the reaction TaF5* → TaF4* + F* on Al-terminated Al3Ta(110) precovered with 7.2 CH3 per nm², 1.4 nm² cell by rev-vdW-DF2 (remark: the layer has a lower arrangement that the search missed; the saddle has no imaginary mode on a rigid slab; the layer rearranges into a lower form than its reference) => Ta-F distance in the transition state (breaking bond) 2.58 Å, zero-point correction to the forward barrier -0.01 eV